DFT results

Q: What does PBE+U give for CsAgVF$_{6}$ (Imma, No. 74)?
A: The mean atomic volume is 18.2 Å³/atom.

Task: estimate the PET-OMat-S (machine-learned potential) result for GaAlNP (P3m1, No. 156) (uniaxial strain ε = -1.2% along [11$\bar{2}$0]).
Answer: mean atomic volume 15.8 Å³/atom